Computed values

Crystal  Symmetry  Theory  Result
Ca4ZnFe3Si8O24  P2  HSE06 hybrid DFT  theoretical band gap 3.50 eV
tetragonal Pt9AuGa2  P4/mmm  r2SCAN meta-GGA  mean Bader basin volume (Pt) 16.3 Å³; mean Bader basin volume (Au) 15.8 Å³; mean Bader basin volume (Ga) 10.1 Å³
Ca2NiIr4Ge3  P-4m2  r2SCAN meta-GGA  volume 17.5 Å³ per atom
monoclinic La4Au2In5  P2/m  r2SCAN meta-GGA  electrons per atom (filled shells, La 5d) 2.2; band centre from the Fermi level (filled shells, La 5d) -2.17 eV; electrons per atom (filled shells, La 4f) 0.2; band centre from the Fermi level (filled shells, La 4f) -1.50 eV; electrons per atom (filled shells, Au 5d) 9.5; band centre from the Fermi level (filled shells, Au 5d) -5.03 eV
RaGa2Br6  R3  r²SCAN+rVV10 shifted to the HSE06 gap  onset of direct absorption at 1 per μm 4.22 eV; theoretical onset above band gap 0.01 eV; onset of direct absorption at 10 per μm 4.43 eV; direct absorption at 589 nm 0.00 per μm; efficiency of an ideal solar cell 0.5 μm thick by direct absorption 0.0 %
orthorhombic Pt3Cu4Zn  Immm  r2SCAN meta-GGA  mean interband ε2 from 800 to 2500 nm 42
Mg3Pd  Pmmn  r2SCAN meta-GGA  states at the Fermi level 0.38 per eV per atom
rhombohedral K3La3US8  R-3m  r²SCAN+rVV10  magnetisation 0.052 T
cubic Zr3Co6Ge2  Im-3m  r2SCAN meta-GGA  field gradient Vzz (Zr) 0.78 ×10²¹ V/m²; field gradient's asymmetry (Zr) 0.00; quadrupole coupling size (Zr) 3.30 MHz; highest NQR line (Zr) 0.991 MHz; field gradient Vzz (Co) 1.76 ×10²¹ V/m²; field gradient's asymmetry (Co) 0.82
orthorhombic Sc2Mn3  Cmce  r2SCAN meta-GGA  electrons per atom (filled shells, Sc 3d) 1.9; band centre from the Fermi level (filled shells, Sc 3d) -1.42 eV; electrons per atom (filled shells, Mn 3d) 5.7; band centre from the Fermi level (filled shells, Mn 3d) -2.97 eV
hexagonal Y5Ir19Si12  P-62m  r2SCAN meta-GGA  theoretical band gap 0.00 eV
Y6BSe5  C2/m  r2SCAN meta-GGA  volume 23.4 Å³ per atom
orthorhombic BaPt2B  Ima2  r2SCAN meta-GGA  nearest neighbours (Pt–B) 2.02 Å; nearest neighbours (Ba–Pt) 3.36 Å
tetragonal Sr2ScZn3Sn4  P-4m2  r2SCAN meta-GGA  electrons per atom (filled shells, Sn 5p) 3.7; band centre from the Fermi level (filled shells, Sn 5p) -2.71 eV
monoclinic Li3PbF7  Cm  r2SCAN meta-GGA  volume 11.4 Å³ per atom
rhombohedral BaPt2Al  R-3m  r2SCAN meta-GGA  mean Bader basin volume (Ba) 27.1 Å³; mean Bader basin volume (Pt) 29.3 Å³; mean Bader basin volume (Al) 8.4 Å³